Calculated properties

O vacancy near the interface between amorphous HfO2 and monolayer WSe2, HfO2 on top, 3.5 Å into the amorphous HfO2 from interface 2, at a site bonded to 4 Hf | HISS (remark: one site in one model; one charge is only metastable; not converged with the cell's size; a lower structure may be missing; the same calculation in HSE06 missed its lab check) | E(+2/+1) − E_v, 1L-WSe2: 2.56 eV
non-bridging O bonded to one Al near the a-Al2O3/1L WSe2 interface, 1.0 Å into the amorphous Al2O3 from interface 2 | HISS (remark: one site in one model; one charge is only metastable; a nearby site is lower; a lower state of another sort isn't counted; the defect moves or rebonds away from this site; the same calculation in HSE06 missed its lab check) | E(0/-1) − E_v, 1L-WSe2: -0.30 eV